Simulation summary

sample 8 of the Si/amorphous Ti₀.₅₀Si₀.₅₀ junction with Si replaced by Se at site 13 of the film (neighbour shell of 6 Ti and 1 Si)
functional: a tunnelling model on HSE06 with spin–orbit coupling
log10 of the contact resistivity in Ω cm²: -8.95

Ga for Si in plane 3 (site 1, with 3 Ge and 1 Si as neighbours) at a contact of amorphous Ti0.50(Si,Ge)0.50 on Si0.5Ge0.5, sample 17
functional: r2SCAN
volume added by the dopant: -1.51 Å³
energy left once the dopant is taken out: 0.00066 eV
volume change left once the dopant is taken out, in size: 0.27 Å³

sample 1 of the contact of amorphous Pt₀.₅₀Si₀.₅₀ on silicon with Si replaced by Se at plane 1, site 1 (4 Si neighbours)
functional: HSE06 with spin–orbit coupling
segregation energy from the bulk: -1.68 eV
shift of the electron barrier: -0.558 eV

selenium diffusion along the Si³⁺–O–Si⁴⁺ bridge (no. 12, bond angle 140°) in SiO₂/Si(001) interface model A
functional: HSE06
energy change in the hop: 0.029 eV
migration barrier: 1.42 eV

Ru (101̄5) GB structure 2 with C_i at site 2 and a vacancy V_Ru at the loose site
functional: r²SCAN (our DFT code, on a learned potential's structure)
specific resistance: 0.7503 fΩ m²

(213̄0) GB in Ru with S and O interstitials at sites 1 and 2 respectively
functional: PET-MAD (a learned potential)
segregation energy per defect: -1.86 eV
boundary energy: -0.441 J/m²
excess volume: 0.696 Å

Σ3(112) Mo grain boundary co-doped with O (interstitial site 1) and S (spacious and tight substitutional sites) in a 6-fold cell
functional: PET-MAD (a learned potential)
segregation energy per defect: -1.03 eV
boundary energy: -0.0874 J/m²
excess volume: 0.550 Å

P hopping along Si⁴⁺-O-Si⁴⁺ in amorphous SiO2, model D (across 1: Si-O-Si 112°)
functional: PET-MAD (a learned potential)
formation energy relative to the atom in crystalline Si: 3.68 eV
migration barrier: 1.78 eV

sample 1 of the Ge/amorphous Ti₀.₅₀Ge₀.₅₀ junction with Ge replaced by In at site 7 of the film (neighbour shell of 7 Ti and 1 Ge)
functional: PET-MAD (a learned potential, unrelaxed)
segregation energy from the bulk: 0.862 eV

F hopping along Si³⁺-O-Si⁴⁺ at a Si(111)/SiO2 interface, model A (across 22: Si-O-Si 141°) at -2.4% strain with charge -1
functional: r²SCAN (VASP, on a learned potential's structure)
formation energy relative to the atom in crystalline Si and a host with the same charge: -3.04 eV
energy change in the hop: 1.71 eV

sample 4 of the contact of amorphous Ti₀.₅₀Si₀.₅₀ on silicon with Si replaced by In at plane 2, site 2 (4 Si neighbours)
functional: r²SCAN (VASP, relaxed, spin orbit: False)
segregation energy from the bulk: -1.10 eV
shift of the electron barrier: 0.225 eV
volume added by the dopant: 5.70 Å³

a Σ5(210) grain boundary in Rh with S in hole 1 and its tight atom taken out
functional: PET-MAD (a learned potential)
segregation energy per defect: -1.97 eV
excess volume: 0.829 Å

Cu Σ11(113) grain boundary with C at interstitial site 1, C substituted at the loose site and a vacancy at the tight site in a 3-fold supercell
functional: PET-MAD (a learned potential)
segregation energy per defect: -0.658 eV
boundary energy: -0.0546 J/m²
excess volume: 0.772 Å

Si₀.₅Ge₀.₅ contacted by amorphous Ti₀.₅₀(Si,Ge)0.50 with antimony substituted for germanium at site 9 of the film (adjacent to 4 Ti, 1 Ge and 1 Si, wide sample 6)
functional: r²SCAN (VASP, relaxed, spin orbit: False)
segregation energy from the bulk: -1.50 eV
shift of the electron barrier: 0.0124 eV
volume added by the dopant: 5.82 Å³

O hopping along Si⁰-Ge(for Si²⁺)-CH2(for O) at a Si(001)/SiO2 interface, model A (entry 10: Si-Si 2.37 Å, Si-O-Si 138°)
functional: HSE06
energy change in the hop: 1.36 eV
migration barrier: 2.87 eV

Σ5(100) twist grain boundary in copper
functional: r²SCAN (VASP, on a learned potential's structure, coarse mesh)
boundary energy: 0.908 J/m²

Si jump around site 16 (Si-O-Si bond angles of 139° and 152°) along O-Si⁴⁺-O in Si(111)/SiO₂ interface model A
functional: HSE06 (VASP, on relaxed structures)
formation energy relative to the atom in crystalline Si: 4.23 eV
energy change in the hop: 0.634 eV
migration barrier: 2.55 eV

sample 4 of the Si/amorphous Ti₀.₅₀Si₀.₅₀ junction with Si replaced by As at site 5 of the film (neighbour shell of 7 Ti and 1 Si)
functional: HSE06 with spin–orbit coupling
segregation energy from the bulk: -1.05 eV
shift of the electron barrier: -0.0765 eV

As hop along Si²⁺-O-Si²⁺ at SiO₂/Si(111) (interface model A, across site 27, ∠Si-O-Si = 144°, ε = -7.0%)
functional: PET-MAD (a learned potential)
formation energy relative to the atom in crystalline Si: 4.08 eV
migration barrier: 1.67 eV

Pt hopping along Si⁴⁺-O-Si⁴⁺ in amorphous SiO2, model A (across 5: Si-O-Si 125°) with charge +1
functional: PET-MAD (a learned potential)
energy change in the hop: 0.472 eV
migration barrier: 1.52 eV

Te hopping along O-Si⁴⁺-O in amorphous SiO2, model C (around 38: Si-O-Si 127° and 138°)
functional: HSE06
formation energy relative to the atom in crystalline Si: 1.55 eV
energy change in the hop: -1.82 eV
migration barrier: 0.533 eV

substitutional B on Si site 1 (1 Ge and 3 Si neighbors) in layer 2 of the a-Ti₀.₅₀(Si,Ge)0.50/Si₀.₅Ge₀.₅ interface (sample 13)
functional: r²SCAN (our DFT code, unrelaxed)
segregation energy from the bulk: -0.131 eV
shift of the electron barrier: 0.253 eV

O* on the Pt(111)-supported Tc monolayer with +2% applied strain
functional: the mean of r²SCAN and BEEF-vdW
O adsorption energy at 1/4 ML: -3.99 eV
O adsorption energy from 1/4 to 1/2 ML: -3.49 eV
O adsorption energy from 1/2 to 1 ML: -3.07 eV
change in work function at 1/4 ML: -0.11 eV
upright O vibration at 1/4 ML: 439 cm⁻¹
energy of swapping the top two layers under oxygen: 0.59 eV/atom

H₃Si-SiH₃ bond activation by insertion of Si(OH)₂
functional: r²SCAN (PySCF)
insertion barrier: 90.90 kJ/mol
reaction energy: -116.11 kJ/mol
singlet-triplet gap of the attacker: 236.98 kJ/mol